First-principles data

aqueous HF/acetic acid etch step that breaks the Si-Ge bond of the SiGe model cluster Si(GeH$_{3}$)(OH)$_{2}$-GeH$_{3}$, microsolvated by 3 additional H2O, c(preassociated etchant) = 1 mol/L, associative path
functional: LC-ωPBE-D3(BJ)/SMD//B3LYP-D4
remark: this method missed its lab check
relative Gibbs energy of the pre-reactive complex (25 °C, separated reactants as zero): 18.7 kJ/mol
Gibbs free energy of the first transition state (Si-F bond formation and H transfer) relative to the separated reactants at 25 °C: 50.6 kJ/mol
Gibbs energy change from the separated reactants to the first intermediate (adduct) at 25 °C: 44.6 kJ/mol
Gibbs energy of the Si–Ge cleavage transition state (TS2) at 25 °C measured from the reactants at infinite separation: 71.2 kJ/mol
relative Gibbs energy ΔG of INT2 (bond cleaved, incoming group bound to the central atom, 25 °C, separated reactants as zero): 56.7 kJ/mol
free energy at 25 °C of the third activated complex (2 hydrogen transfers) with the separated reactants taken as zero: 52.5 kJ/mol

aqueous cleavage of the Si-Si bond of Si(OSiH3)2(SiH3)-SiH3 (a cluster model of silicon under its native oxide) by HF, 3 additional explicit water molecules, 1 M etchant, associative mechanism
functional: ωB97M-V/C-PCM//B3LYP-D4
remark: this method missed its lab check
relative Gibbs energy of the pre-reactive complex (25 °C, separated reactants as zero): 39.7 kJ/mol
Gibbs activation energy ΔG‡ of TS1 measured from the separate reactants (2 H transfers with formation of the Si-F bond, 25 °C): 65.8 kJ/mol
Gibbs free energy of the intermediate (adduct) relative to the separated reactants at 25 °C: 61.3 kJ/mol
relative Gibbs energy of TS2 at 25 °C (Si-Si bond cleavage and 2 H transfers, separated reactants = 0): 94.5 kJ/mol
relative Gibbs energy of the post-reaction complex (25 °C, separated reactants as zero): -100.0 kJ/mol

attack of H$_{2}$PO$_{4}$⁻(aq) that breaks the Al–O bond of Al(OH)$_{2}$(H$_{2}$O)-OSi(OH)$_{3}$ (a cluster representing aluminum silicate), pathway with the entering group first bound to the metal, at 1 M etchant with 3 more explicit waters
functional: LC-ωPBE-D3(BJ)/SMD//B3LYP-D4
remark: this method missed its lab check; includes the metal's uptake of water; the metal may hold too few waters; forms with a further bridge, which can be much lower, were left out
relative Gibbs energy of the pre-reactive complex (25 °C, separated reactants as zero): -27.8 kJ/mol
Gibbs free energy of the first transition state (Al-O bond formation and H transfer) relative to the separated reactants at 25 °C: -3.5 kJ/mol
ΔG of the first intermediate (bond unbroken, new non-aqua ligand on the metal) vs. separated reactants at 25 °C: -58.6 kJ/mol
relative free energy of the bond-intact second intermediate bearing a new non-aqua ligand on the metal (25 °C, sum of isolated reactants set to zero): -24.5 kJ/mol
TS3 free energy vs. free reactants (Al-O bond rupture, 25 °C): -15.1 kJ/mol
relative Gibbs energy of the post-reaction complex (25 °C, separated reactants as zero): -40.4 kJ/mol

Si–Ge bond-breaking reaction with two HF in aqueous etching of SiGe, modeled by the Si(GeH$_{3}$)(OH)$_{2}$-GeH$_{3}$ cluster, microsolvated by 3 additional H2O, c(preassociated etchant) = 1 mol/L, associative path
functional: ωB97M-V/SMD//B3LYP-D4
remark: this method missed its lab check
relative Gibbs energy of the pre-reactive complex (25 °C, separated reactants as zero): 27.7 kJ/mol
Gibbs free energy of the first transition state (Si-F bond formation) relative to the separated reactants at 25 °C: 57.8 kJ/mol
Gibbs energy change from the separated reactants to the first intermediate (adduct) at 25 °C: 47.8 kJ/mol
Gibbs energy of the Si–Ge cleavage transition state (TS2) at 25 °C measured from the reactants at infinite separation: 63.1 kJ/mol
relative Gibbs energy ΔG of INT2 (bond cleaved, incoming group bound to the central atom, 25 °C, separated reactants as zero): 44.8 kJ/mol
free energy at 25 °C of the third activated complex (2 hydrogen transfers) with the separated reactants taken as zero: 51.3 kJ/mol